DFT results

Crystal & Symmetry & Theory & Remark & Result \\
\hline
Ba2Zn4AlSi3 & P-4m2 & r2SCAN & - & ρλ product along the least favorable axis 126 ×10⁻¹⁶ Ω m² \\
cubic Cs$_{2}$TlGaCl$_{6}$ & Fm-3m & r2SCAN+rVV10 & - & average Bader volume of Cs 39.8 Å^3; average Bader volume of Tl 27.8 Å^3; average Bader volume of Ga 9.0 Å^3; average Bader volume of Cl 31.6 Å^3 \\
SrYAg2 & P4/mmm & r2SCAN & metallic, and in good metals electrons carry most of the heat & κ$_{el}$ at 300 K from the Wiedemann–Franz relation 35 W/m·K; bulk/shear modulus ratio 2.41; longitudinal sound velocity 3.39 km/s; S-wave velocity V$_{S}$ 1.75 km/s; Debye-averaged speed of sound 1.96 km/s; characteristic Debye temperature Θ 196 K; κ$_{L}$,min 0.43 W/m·K \\
tetragonal YSbTe & P4/nmm & r2SCAN+rVV10 & - & density of electronic states at ε$_{F}$ 0.17 per eV per atom \\
orthorhombic LaRu$_{2}$GeN & Cmcm & r2SCAN & - & average Bader volume of La 19.6 Å^3; average Bader volume of Ru 17.4 Å^3; average Bader volume of Ge 15.6 Å^3; average Bader volume of N 11.5 Å^3 \\
La2CoCu3 & Pmm2 & r2SCAN & - & electric field gradient V$_{zz}$ at Co 2.82 ×10²¹ V/m²; EFG asymmetry parameter η at the Co site 0.86; magnitude of the Co quadrupole coupling constant 28.6 MHz; maximum cobalt nuclear quadrupole resonance (NQR) frequency 5.64 MHz \\
Rb2Au2TiS4 & P42/mcm & r2SCAN+rVV10 & - & electric field gradient V$_{zz}$ at Rb -1.68 ×10²¹ V/m²; EFG asymmetry parameter η at the Rb site 0.32; magnitude of the Rb quadrupole coupling constant 5.41 MHz; maximum rubidium nuclear quadrupole resonance (NQR) frequency 2.75 MHz; electric field gradient V$_{zz}$ at Ti -1.04 ×10²¹ V/m²; EFG asymmetry parameter η at the Ti site 0.00 \\
cubic NiZrF$_{6}$ & Fm-3m & r2SCAN+U & - & band-gap shift per unit pressure 17.8 meV/GPa; computed V(dE_g/dV) -1.65 eV; computed volume deformation potential of the minimum direct band gap -1.65 eV; fractional change in magnetic moment per fractional change in volume -0.02; bulk modulus 92.8 GPa \\
orthorhombic HfTi$_{5}$Zn$_{6}$ & Immm & r2SCAN & - & shortest Ti–Zn bond length 2.67 Å; shortest Hf–Zn bond length 2.79 Å \\
orthorhombic Cr$_{5}$Rh$_{6}$As & Immm & r2SCAN & - & avg. Bader charge (Cr) 0.85 e; avg. Bader charge (Rh) -0.71 e; avg. Bader charge (As) 0.01 e \\
tetragonal Mn$_{3}$As & I4mm & r2SCAN & - & average Bader volume of Mn 12.5 Å^3; average Bader volume of As 19.5 Å^3 \\
orthorhombic CaYPdPt & Amm2 & r2SCAN & - & electric field gradient V$_{zz}$ at Pd 4.94 ×10²¹ V/m²; EFG asymmetry parameter η at the Pd site 0.91; magnitude of the Pd quadrupole coupling constant 78.9 MHz; maximum palladium nuclear quadrupole resonance (NQR) frequency 21.2 MHz \\
cubic ScMgPtAu & F-43m & r2SCAN & metallic, and in good metals electrons carry most of the heat & bulk/shear modulus ratio 3.07; longitudinal sound velocity 4.00 km/s; S-wave velocity V$_{S}$ 1.91 km/s; Debye-averaged speed of sound 2.15 km/s; characteristic Debye temperature Θ 246 K; κ$_{L}$,min 0.65 W/m·K \\
monoclinic CsGaBr$_{3}$ & P2$_{1}$/c & r2SCAN+rVV10 & - & Cs 5p electron count per atom (filled states) 6.0; barycentre of the filled part of the Cs 5p band referenced to the valence band edge E$_{v}$ -7.29 eV; Ga 4s electron count per atom (filled states) 1.1; barycentre of the filled part of the Ga 4s band referenced to the valence band edge E$_{v}$ -6.16 eV; Ga 4p electron count per atom (filled states) 1.7; Br 4p electron count per atom (filled states) 5.4 \\
CsZnRhF6 & Imma & r2SCAN shifted to the HSE06 gap & - & long-wavelength index of refraction 1.62; high-frequency dielectric constant ε$_{∞}$ 2.61; index of refraction at 589 nm 1.64; birefringence in the long-wavelength limit 0.046; refractive-index anisotropy at 589 nm 0.066; V-number 30 \\
monoclinic Mg$_{2}$ZnTe$_{3}$ & Cc & r2SCAN+rVV10 & - & electron effective mass at 34° from c* 0.18 m₀; electron effective mass along a direction 34° from [100] 0.19 m₀; conduction-band effective mass along b 0.19 m₀ \\
BaGeV2O8 & C2/m & r2SCAN + spin-orbit coupling & - & valence-band spin splitting 0.00 meV; valence-band spin-splitting coefficient α 0.00 eV Å; spin splitting of the conduction band 0.00 meV; conduction-band spin-splitting coefficient α 0.00 eV Å \\
Au8Al & I4/mmm & r2SCAN & metallic, and in good metals electrons carry most of the heat & bulk/shear modulus ratio 9.59; longitudinal sound velocity 3.18 km/s; S-wave velocity V$_{S}$ 0.96 km/s; Debye-averaged speed of sound 1.10 km/s; characteristic Debye temperature Θ 127 K; κ$_{L}$,min 0.43 W/m·K \\
Ca3Pd4Si2 & C2/m & r2SCAN & - & reflectance (λ = 450 nm) 48 %; reflectance (λ = 550 nm) 51 %; reflectance (λ = 633 nm) 57 %; reflectance (λ = 650 nm) 59 % \\
AsP3 & Cm & r2SCAN+rVV10 & - & bulk modulus 25.3 GPa \\
orthorhombic Ca$_{3}$Mg$_{4}$Ag$_{4}$ & Immm & r2SCAN & - & color coordinate L* 90; color coordinate a* 3; b* 2; chroma (C*$_{ab}$) 4 \\
FrYMnSe3 & Cmcm & r2SCAN+rVV10 & - & electric field gradient V$_{zz}$ at Fr 15.5 ×10²¹ V/m²; EFG asymmetry parameter η at the Fr site 0.33; electric field gradient V$_{zz}$ at Y 3.19 ×10²¹ V/m²; EFG asymmetry parameter η at the Y site 0.44; electric field gradient V$_{zz}$ at Mn -3.36 ×10²¹ V/m²; EFG asymmetry parameter η at the Mn site 0.25 \\
rhombohedral La$_{2}$YFe$_{9}$ & R-3m & r2SCAN & - & La atomic magnetic moment μ(La) -0.43 Bohr magnetons; Y atomic magnetic moment μ(Y) -0.36 Bohr magnetons \\
tetragonal ScTiPd$_{6}$ & P4/mmm & r2SCAN & - & elastic constant C$_{11}$ 243 GPa; elastic constant C$_{12}$ 149 GPa; elastic constant C$_{13}$ 141 GPa; elastic constant C$_{33}$ 246 GPa; elastic constant C$_{44}$ 104 GPa; elastic constant C$_{66}$ 106 GPa \\